RbK2Tl2Cl5 (space group No. 71)
functional: r2SCAN+rVV10
mean atoms-in-molecules (AIM) charge on Rb: 0.85 e
mean atoms-in-molecules (AIM) charge on K: 0.85 e
mean atoms-in-molecules (AIM) charge on Tl: 0.71 e
mean atoms-in-molecules (AIM) charge on Cl: -0.80 e

ThCu4Au (space group F-43m)
functional: DFT (r2SCAN)
mean atoms-in-molecules (AIM) charge on Th: 1.77 e
mean atoms-in-molecules (AIM) charge on Cu: -0.22 e
mean atoms-in-molecules (AIM) charge on Au: -0.91 e